First-principles data

At the r²SCAN level, Cd4SnAs2Se3 in I-4m2 shows a net spin moment of 0.0 μB/atom.
According to r2SCAN+rVV10, YS₂ (yttrium disulfide) in No. 14 has a net spin moment of 0.0 μB/atom.
At the r2SCANh level, K₂CdSnTeSeS₂ in No. 1 shows a net spin moment of 0.0 μB/atom.
At the r2SCAN+rVV10 level, TlHoS₂ in No. 166 (remark: 4f moments left out) shows a net spin moment of 0.0 μB/atom.
According to r2SCAN+rVV10, HgAl₂SiAs₄ in No. 82 has a net spin moment of 0.0 μB/atom.
At the r2SCAN+rVV10 level, BaTaVO6 in Pmc21 shows a net spin moment of 0.0 μB/atom.
According to r²SCAN, rock salt barium monosulfide has a net spin moment of 0.0 μB/atom.
According to r²SCAN, Fe₃Co₂Al in No. 123 (remark: the magnetic order is undecided) has a net spin moment of 1.8 μB/atom.